Simulation summary

With MACE-MPA-0 (machine-learned potential), we obtain for LiNbO3-type LiTaO₃ a G_Hill of 83.36 GPa, an aggregate Young's modulus Y (VRH) of 202.3 GPa, a C11 of 217.6 GPa, a C12 of 48.07 GPa, a C13 of 73.44 GPa and a C33 of 239.8 GPa. In experiments on it, the shear modulus is 92.02 GPa (trigonal, 298 K, Hill average of measured adiabatic single-crystal elastic constants), the Young's modulus is 200 GPa (approximate value), the C11 is 230 GPa, the C12 is 47 GPa (single crystal, 298 K), the C13 is 80 GPa (trigonal, single crystal, 293 K, ultrasonic) and the C33 is 275 GPa (single crystal, 298 K).
Calculations on ordered Hf₀.₂₅Zr₀.₇₅Se₁.₇₅S₀.₂₅ (#5) with PET-OMAD-S (machine-learned potential) yield a G_Hill of 34.24 GPa, an aggregate Young's modulus Y (VRH) of 83.11 GPa, a largest normal-mode wavenumber at the simulation cell's Brillouin-zone center of 313.9 1/cm, an enthalpy of mixing ΔH_mix from the C222 end members HfZr₃S₈ and HfZr₃Se₈ of 1.120 meV/atom, a Poisson's ratio (Voigt–Reuss–Hill average) of 0.214 and an aggregate compressional wave velocity V_P of 4.023 km/s.
With PET-OMAD-S+D3(BJ) (machine-learned potential), we obtain for ordered Sn₀.₅Ge₀.₅Sb₂Se₄ (#8) a G_Hill of 22.94 GPa and an aggregate Young's modulus Y (VRH) of 57.63 GPa.
Calculations on CaMg7Si4 (P-43m) with MACE-MPA-0+D3(BJ) (machine-learned potential) yield a G_Hill of 33.21 GPa, an aggregate Young's modulus Y (VRH) of 83.27 GPa, a largest normal-mode wavenumber at the simulation cell's Brillouin-zone center of 320.5 1/cm, an enthalpy of mixing ΔH_mix from the Fm3̄m end members Mg₂Si and Ca₂Si of 7.759 meV/atom, a Poisson's ratio (Voigt–Reuss–Hill average) of 0.254 and an aggregate compressional wave velocity V_P of 6.927 km/s.
Calculations on W₂MoGeSi₅ (#8) with MACE-MPA-0 (machine-learned potential) yield a G_Hill of 182.3 GPa and an aggregate Young's modulus Y (VRH) of 445.8 GPa.
With SevenNet-l3i5 (machine-learned potential), we obtain for ordered AuAl₀.₅Ga₁.₅ (#224) a G_Hill of 6.31 GPa, an aggregate Young's modulus Y (VRH) of 18.42 GPa, a largest normal-mode wavenumber at the simulation cell's Brillouin-zone center of 175.8 1/cm, an enthalpy of mixing ΔH_mix from the Fm3̄m end members AuGa₂ and AuAl₂ of 4.704 meV/atom, a Poisson's ratio (Voigt–Reuss–Hill average) of 0.459 and an aggregate compressional wave velocity V_P of 3.072 km/s.
Calculations on MnNiCo₂Pd₁₂ (#139) with SevenNet-l3i5 (machine-learned potential) yield a G_Hill of 60.37 GPa, an aggregate Young's modulus Y (VRH) of 160.6 GPa, a largest normal-mode wavenumber at the simulation cell's Brillouin-zone center of 234.7 1/cm, an enthalpy of mixing ΔH_mix from the P4/mmm end members MnCoPd₆ and NiCoPd₆ of 4.422 meV/atom, a Poisson's ratio (Voigt–Reuss–Hill average) of 0.330 and an aggregate compressional wave velocity V_P of 4.734 km/s.
Calculations on Cd₆SeTe₅ (#8) with MACE-MPA-0+D3(BJ) (machine-learned potential) yield a G_Hill of 10.76 GPa and an aggregate Young's modulus Y (VRH) of 29.56 GPa.
Calculations on Ga4AlP5 (I-4m2) with MACE-MPA-0+D3(BJ) (machine-learned potential) yield a G_Hill of 40.59 GPa, an aggregate Young's modulus Y (VRH) of 105.4 GPa, a C11 of 149.8 GPa, a C12 of 41.86 GPa, a C13 of 69.13 GPa and a C33 of 123.4 GPa.
With MACE-MPA-0 (machine-learned potential), we obtain for W₃Ge₂Si₄ (#12) a G_Hill of 173.3 GPa and an aggregate Young's modulus Y (VRH) of 425.2 GPa.
With PET-OMat-S (machine-learned potential), we obtain for ordered Hf₀.₅Ti₀.₅VO₄ (#1) a G_Hill of 96.26 GPa, an aggregate Young's modulus Y (VRH) of 246.5 GPa, a largest normal-mode wavenumber at the simulation cell's Brillouin-zone center of 756.9 1/cm, an enthalpy of mixing ΔH_mix from the Pc end members TiVO₄ and HfVO₄ of -1.236 meV/atom, a Poisson's ratio (Voigt–Reuss–Hill average) of 0.281 and an aggregate compressional wave velocity V_P of 7.440 km/s.
Calculations on BiBr₃ (#12) with LDA yield a G_Hill of 6.21 GPa and an aggregate Young's modulus Y (VRH) of 16.36 GPa.
Calculations on rock-salt GaAs with PET-OMat-S (machine-learned potential) yield a G_Hill of 19.54 GPa, an aggregate Young's modulus Y (VRH) of 52.86 GPa, a C11 of 137.3 GPa, a C12 of 20.78 GPa, a C44 of 7.39 GPa and a Poisson's ratio (Voigt–Reuss–Hill average) of 0.352. When GaAs (sphalerite, F-43m) is measured, the Poisson's ratio is 0.29. When GaAs (zincblende, F-43m) is measured, the shear modulus is 48.8 GPa (isotropic polycrystal average) and the Young's modulus is 120 GPa.
With MACE-MPA-0 (machine-learned potential), we obtain for EuGaAl₂As (#156) a G_Hill of 13.59 GPa, an aggregate Young's modulus Y (VRH) of 37.27 GPa, a C11 of 75.54 GPa, a C12 of 32.10 GPa, a C13 of 39.65 GPa and a C33 of 60.05 GPa.
Calculations on ordered InP₀.₅As₀.₅ (#198) with PET-OMat-S (machine-learned potential) yield a G_Hill of 25.51 GPa, an aggregate Young's modulus Y (VRH) of 65.38 GPa, a C11 of 85.53 GPa, a C12 of 32.04 GPa, a C44 of 24.72 GPa and a Poisson's ratio (Voigt–Reuss–Hill average) of 0.281.
Calculations on Ta₃HfMn₂Sb₂ (#6) with SevenNet-l3i5 (machine-learned potential) yield a G_Hill of 36.16 GPa, an aggregate Young's modulus Y (VRH) of 100.8 GPa, a largest normal-mode wavenumber at the simulation cell's Brillouin-zone center of 200.6 1/cm and an enthalpy of mixing ΔH_mix from the Pmm2 end members Ta₃Mn₃Sb₂ and Ta₃Hf₃Sb₂ of -20.38 meV/atom.
With MACE-MPA-0 (machine-learned potential), we obtain for InAl₂Ga₃N₆ (#8) a G_Hill of 97.37 GPa, an aggregate Young's modulus Y (VRH) of 243.5 GPa, a largest normal-mode wavenumber at the simulation cell's Brillouin-zone center of 740.2 1/cm, an enthalpy of mixing ΔH_mix from the Cm end members InGa₅N₆ and InAl₅N₆ of -5.008 meV/atom, a Poisson's ratio (Voigt–Reuss–Hill average) of 0.250 and a H_V (empirical estimate) of 14.70 GPa.
With SevenNet-l3i5 (machine-learned potential), we obtain for Gd₄Lu₃ScO₁₂ (#2) a G_Hill of 69.24 GPa, an aggregate Young's modulus Y (VRH) of 180.0 GPa, a largest normal-mode wavenumber at the simulation cell's Brillouin-zone center of 630.5 1/cm, an enthalpy of mixing ΔH_mix from the Pnma end members GdScO₃ and GdLuO₃ of 3.354 meV/atom, a Poisson's ratio (Voigt–Reuss–Hill average) of 0.300 and an aggregate compressional wave velocity V_P of 5.348 km/s.
Calculations on Sr₂ZrSnO₆ (#225) with rigid-ion Morse (force field) yield a G_Hill of 94.83 GPa, an aggregate Young's modulus Y (VRH) of 239.1 GPa, a C11 of 330.8 GPa, a C12 of 84.53 GPa, a C44 of 79.54 GPa and a Poisson's ratio (Voigt–Reuss–Hill average) of 0.261.
With MACE-MPA-0 (machine-learned potential), we obtain for Cu₆In₃Al₂GaO₁₂ (#162) a G_Hill of 43.43 GPa, an aggregate Young's modulus Y (VRH) of 117.1 GPa, a largest normal-mode wavenumber at the simulation cell's Brillouin-zone center of 690.1 1/cm and an enthalpy of mixing ΔH_mix from the P3̄m1 end members Cu₂InGaO₄ and Cu₂InAlO₄ of 1.199 meV/atom.
Calculations on MgGeN₂ (#156) with PBE yield a G_Hill of 69.71 GPa, an aggregate Young's modulus Y (VRH) of 176.8 GPa, a C11 of 234.7 GPa, a C12 of 88.47 GPa, a C13 of 58.95 GPa and a C33 of 262.8 GPa.
With MEAM (force field), we obtain for MnFe₂Co (#44) a G_Hill of 69.89 GPa and an aggregate Young's modulus Y (VRH) of 185.6 GPa.
Calculations on SnSi5N8 (Pm) with PET-OMat-S (machine-learned potential) yield a G_Hill of 87.97 GPa, an aggregate Young's modulus Y (VRH) of 226.2 GPa, a Poisson's ratio (Voigt–Reuss–Hill average) of 0.285 and a H_V (empirical estimate) of 13.28 GPa.
With PET-OMat-S+D3(BJ) (machine-learned potential), we obtain for In₆Se₅S (#8) a G_Hill of 14.09 GPa and an aggregate Young's modulus Y (VRH) of 36.06 GPa.